* Ti(CH3NCH2)(N(CH3)2) adsorbed on Si/Ti-terminated C54-TiSi2(131) (axes a < b < c): rev-vdW-DF2 d(Ti_ads–Si_surf), shortest 2.58 Å, nearest-neighbor distance from adsorbate Ti to surface Ti 2.93 Å, d(N_ads–Ti_surf), shortest 2.05 Å, intramolecular Ti–C bond length of the adsorbed species 2.12 Å, largest Ti-N bond length inside the adsorbate 2.14 Å, largest C-N bond length inside the adsorbate 1.48 Å